Calculated properties

| crystal | symmetry | functional | hyperbolic bandwidth [eV] | ⟨ε_2^inter⟩ (800–2500 nm) |
|---|---|---|---|---|
| Au6Pd5Zr | Cmmm, orthorhombic | r²SCAN | 0.00 | 45 |
| Ir5TiY4 | P4/mmm, tetragonal | r²SCAN | 0.00 | 57 |
| MgSc2O | R3m, rhombohedral | r²SCAN | 0.00 | 32 |
| AlW4V5 | P4/mmm, tetragonal | r²SCAN | 0.00 | 64 |
| GaRh6Ti | P4/mmm, tetragonal | r²SCAN | 0.00 | 62 |
| MoW4V4 | I4/mmm, tetragonal | r²SCAN | 0.00 | 39 |
| Sn3Ni4MgSr2 | P-4m2, tetragonal | r²SCAN | 0.00 | 29 |
| Y4Ca3S8 | C2/m, monoclinic | r²SCAN | 0.00 | 0.89 |
| LaRu2Ga2 | I4/mmm | r²SCAN | 0.00 | 45 |
| In5AgRh4 | P4/mmm, tetragonal | r²SCAN | 0.00 | 30 |
| Ti5P3 | P6_3/mcm, hexagonal | r²SCAN | 0.00 | 43 |
| InNi3Y3 | Cmcm, orthorhombic | r²SCAN | 0.00 | 40 |
| AuNb7 | P4/mmm, tetragonal | r²SCAN | 0.00 | 59 |
| RhZr4Mg | P4/mmm, tetragonal | r²SCAN | 0.00 | 43 |
| InPd2Mg3 | P4/mmm, tetragonal | r²SCAN | 0.00 | 38 |
| Y4SbTe3 | I4/mmm, tetragonal | r2SCAN+rVV10 | 0.00 | 3.3 |
| AgMgSr2 | P4/mmm, tetragonal | r²SCAN | 0.00 | 17 |
| Nb2Ba3S7 | I4/mmm, tetragonal | r2SCAN+rVV10 | 0.55 | 5.7 |
| BiRuMg | P4/nmm, tetragonal | r²SCAN | 0.00 | 10 |
| Zn5Au2Ca | Immm, orthorhombic | r²SCAN | 0.00 | 49 |
| ZrTa2C3 | Immm | r²SCAN | 0.00 | 15 |
| Ag4Mg2LaCa | R-3m, rhombohedral | r²SCAN | 0.00 | 42 |
| Pd4Ti5P4 | I4/m, tetragonal | r²SCAN | 0.00 | 38 |
| InK2Te2 | Cmc2_1, orthorhombic | r2SCAN+rVV10 | 1.26 | 0.04 |
| La4RhAu3 | Pmm2 | r²SCAN | 0.00 | 34 |
| GaCuPt4 | C2/m, monoclinic | r²SCAN | 0.00 | 33 |
| Zn4PdY | Cmcm, orthorhombic | r²SCAN | 0.00 | 54 |
| BiIn2Pt8 | P4/mmm, tetragonal | r²SCAN | 0.00 | 51 |
| AlPt2ScBa | I-4m2, tetragonal | r²SCAN | 0.00 | 27 |
| MgBa | Imma, orthorhombic | r²SCAN | 0.00 | 26 |
| LaNi3In6 | Pmmn | r²SCAN | 0.00 | 33 |
| RhLa2CaSr | P4/mmm, tetragonal | r²SCAN | 0.00 | 29 |